NaK₂I₃ in P3̄m1, trigonal by vdW-DF -> electron effective mass 0.32 mₑ